First-principles data

crystal; system; theory; remark; net s spin on the atom (in its PAW sphere) [electrons]; net p spin on the atom (in its PAW sphere) [electrons]
amorphous InGaZnO4 (cooled at 3 K/ps); "O atom (neighbours Ga at 1.96 Å (which has 4 O), Ga at 1.96 Å (4 O), Zn at 2.13 Å (5 O), In at 2.30 Å (6 O); 2.68 Å from the defect) at an O vacancy (charge +1; the missing O was bonded to 1 In, 1 Ga and 2 Zn; nearest metals In at 1.7 Å, Ga at 2.0 Å, Zn at 2.3 Å, Zn at 2.6 Å and Ga at 3.5 Å)"; DFT (r2SCAN); "a learned potential made the glass; this form is never the stable one in HSE06"; 0.004; 0.040